| formula | space group | case | theory | remark | result |
|---|---|---|---|---|---|
| Ni3P-type Ta3Ge | - | r2SCAN-relaxed structure | LAK + Boltzmann transport with a constant mean free path | not checked against measurements | transverse orbital magnetoresistance Δρ/ρ (averaged over three axes, with field times mean free path at 100 T nm) 4.3 %; transverse orbital magnetoresistance Δρ/ρ (averaged over three axes, with field times mean free path at 1000 T nm) 110 %; longitudinal orbital magnetoresistance Δρ/ρ (averaged over three axes, with field times mean free path at 100 T nm) 1.6 %; longitudinal orbital magnetoresistance Δρ/ρ (averaged over three axes, with field times mean free path at 1000 T nm) 28 % |
| amorphous 2:1:1 indium-gallium-zinc oxide | - | Ga atom (neighbours O at 1.81, 1.90 and 1.96 Å; H at 1.62 Å; nearest metal In at 2.99 Å; 1.62 Å from the defect) at an O vacancy holding one H (charge +1; as H on metal; the missing O was bonded to 1 In and 2 Ga; nearest metals Ga at 1.8 Å, In at 2.0 Å, Ga at 2.7 Å, Zn at 3.2 Å and In at 3.3 Å) | HSE06 ΔSCF on r2SCAN geometries | not checked against measurements; a learned potential made the glass; without the cell's charged background, about 0.2 eV higher per unit of positive charge | core-level Ga 2p binding-energy shift (relative to its element's mean in the defect-free film) 0.33 eV |
| cubic Ni | No. 225 | C at a vacancy trap site, ferromagnetic phase, 6 Ni in the first coordination shell of C | RPBE | - | Bader charge of C -0.82 e; Bader volume of C 7.4 Å³; magnetic moment of C 0.02 μB; change in total magnetic moment from the perfect crystal -3.2 μB |
| amorphous phase of InGaZnO4 (270 K/ps quench) | - | In atom (with a share of the trapped electrons; neighbours O at 2.15, 2.19, 2.33 and 2.42 Å; nearest metal Zn at 2.72 Å; 2.77 Å from the defect) at an O vacancy holding one H (charge -1; as H on metal; the missing O was bonded to 2 In and 2 Ga; nearest metals Ga at 2.1 Å, In at 2.4 Å, Ga at 2.4 Å, In at 2.8 Å and In at 3.2 Å) | LAK on r2SCAN geometries | such values missed their lab check, which had only other elements; a learned potential made the glass; it may ionize in a larger cell; metals trap two of the electrons, and in HSE06 such forms are almost never as stable as charge +1; includes a lasting rearrangement of the glass | quadrupole coupling C_Q of ¹¹⁵In -235 MHz; field-gradient asymmetry η 0.78 |
| tetragonal LuB4 | No. 127 | r2SCAN-relaxed structure | r2SCAN + Boltzmann transport with a constant mean free path | not checked against measurements | transverse orbital magnetoresistance Δρ/ρ (averaged over three axes, with field times mean free path at 100 T nm) 3.4 %; transverse orbital magnetoresistance Δρ/ρ (averaged over three axes, with field times mean free path at 1000 T nm) 97 %; longitudinal orbital magnetoresistance Δρ/ρ (averaged over three axes, with field times mean free path at 100 T nm) 1.6 %; longitudinal orbital magnetoresistance Δρ/ρ (averaged over three axes, with field times mean free path at 1000 T nm) 26 % |
| reaction Pt(MeCp)* + H* → Pt* + MeCpH* on Si-terminated PtSi(011) (axes b < a < c) | - | MeCpH: 1-methylcyclopentadiene | harmonic transition-state theory on optB88-vdW//rev-vdW-DF2 | the same calculation in rev-vdW-DF2 missed its lab check on barriers; the saddle is only one stage's, and another may be higher; DFT didn't follow the whole path; the saddle is mainly another motion than the bond's breaking | log10 of the forward rate constant in s⁻¹ (200 °C, per site at unit coverages) -6.7; log10 of the forward rate constant in s⁻¹ (300 °C, per site at unit coverages) -3.6; log10 of the forward rate constant in s⁻¹ (400 °C, per site at unit coverages) -1.4; log10 of the backward rate constant in s⁻¹ (300 °C, per site at unit coverages) -0.6 |
| amorphous InGaZn4O7 capped with amorphous Al2O3 | - | Zn atom (bonded to 1 H at 1.80 Å and 3 O at 1.90 to 2.15 Å; bonded to the added H; 0.1 Å into the amorphous InGaZn4O7 from the interface) at an O vacancy with added 2 H (charge +2; 0.1 Å into the amorphous Al2O3 from the interface) in a stack | HSE06 ΔSCF | atoms' shifts narrowly missed their lab check; one small model of the interface; includes a wider rearrangement of the stack; atoms move off their sites | core-level Zn 2p binding-energy shift (relative to the mean line inside the amorphous InGaZn4O7 without the defect) 1.09 eV |
| amorphous SiO2 capped with amorphous HfO2 | - | interstitial H (charge -1; 3.0 Å into the amorphous HfO2 from the interface; nearest its centre are H at 0.0 Å, Hf at 1.9 Å and Hf at 2.0 Å) in a stack | PBEsol on HSE06 geometries | atoms' shifts narrowly missed their lab check; one small model of the interface | initial-state Hf 4f binding-energy shift caused by the defect (one atom 1.9 Å from the defect's centre) -0.47 eV; initial-state Hf 4f binding-energy shift caused by the defect (one atom 2.0 Å from the defect's centre) -0.17 eV; initial-state O 1s binding-energy shift caused by the defect (one atom 2.3 Å from the defect's centre, the 4th highest in value of 4 sorts there) -0.47 eV; initial-state O 1s binding-energy shift caused by the defect (one atom 2.3 Å from the defect's centre, the 3rd highest in value of 4 sorts there) -0.41 eV; initial-state O 1s binding-energy shift caused by the defect (one atom 2.3 Å from the defect's centre, the 2nd highest in value of 4 sorts there) -0.32 eV; initial-state O 1s binding-energy shift caused by the defect (one atom 2.3 Å from the defect's centre, the highest in value of 4 sorts there) -0.17 eV |
| OH⁻-induced splitting of the Si–N bond of the water-solvated silicon nitride cluster SiF3-NH2 | - | 3 additional explicit water molecules, 1 M etchant, associative mechanism | ωB97M-V/SMD//B3LYP-D4 | this method missed its lab check | Gibbs energy of the reactant complex relative to the separated reactants (25 °C) 33.8 kJ/mol; Gibbs energy of the first transition state relative to the separated reactants (Si-O forms, 25 °C) 39.6 kJ/mol; Gibbs energy of the first intermediate relative to the separated reactants (adduct, 25 °C) 13.3 kJ/mol; Gibbs energy of the second intermediate relative to the separated reactants (adduct, 25 °C) -66.7 kJ/mol; Gibbs energy of the third transition state relative to the separated reactants (H transfer, 25 °C) -27.5 kJ/mol; Gibbs energy of the third intermediate relative to the separated reactants (adduct, 25 °C) -43.8 kJ/mol |
| wurtzite AlN with 41.7% Er on the cation sublattice | - | unstressed, disorder represented by a single Al28Er20N48 quasirandom cell | HSE06 | the same calculation in r2SCAN+rVV10 missed its lab check | optical permittivity perpendicular to c 5.03; optical permittivity along c 5.17 |
| amorphous InGaO_x (In/Ga = 2/1) | - | O atom (bonded to 3 In and 1 Ga; 2.59 Å from the defect) at interstitial H (charge -1; as a hydroxyl; nearest metals Ga at 2.4 Å, In at 2.4 Å, Ga at 2.4 Å, In at 2.7 Å and Ga at 2.7 Å) | r²SCAN | not checked against measurements; a learned potential made the glass; the structure isn't a minimum in HSE06; metals trap two of the electrons, and in HSE06 such forms are almost never as stable as charge +1; without the cell's charged background, about 0.2 eV higher per unit of positive charge; with the core hole its sign may differ | initial-state O 1s binding-energy shift (relative to its element's mean in the defect-free film) -0.22 eV; initial-state O 1s binding-energy shift (relative to the same atom without the defect) -0.09 eV |
| amorphous IrAl | - | melt-quenched, atoms at rest | LDA + Kubo-Greenwood on PBEsol geometries | the same calculation in r2SCAN missed its lab check on glasses; a learned potential made the glass | residual resistivity 199 μΩ cm |
| CCCHCCF2 adsorbed on Al-terminated theta-CuAl2(001) | - | - | optB88-vdW//rev-vdW-DF2 | the same calculation in rev-vdW-DF2 missed its lab check | formation energy (against CH4(g), HF(g) and H2(g)) 7.67 eV |
| reaction SiC* → C* + Si* on Si-terminated Mo3Si(110) | - | - | optB88-vdW//rev-vdW-DF2 | not checked against measurements | reaction energy (each species adsorbed separately) 0.51 eV |
| gas-phase dissociation SH(OEt)⁻ → S(OEt) + H⁻ | - | - | ωB97M-V//ωB97X-D3(BJ) | not checked against measurements | dissociation energy at 0 K 2.72 eV |
| trigonal Te | - | bromine at a substitutional site | r2SCAN+rVV10 | - | distance from the Br atom to its nearest neighbour, Te (charge +1) 2.92 Å; displacement of the Br atom from the lattice site (charge +1) 0.50 Å; distance from the Br atom to its nearest neighbour, Te (charge 0) 2.77 Å; displacement of the Br atom from the lattice site (charge 0) 0.44 Å; distance from the Br atom to its nearest neighbour, Te (charge -1) 2.73 Å; displacement of the Br atom from the lattice site (charge -1) 0.55 Å |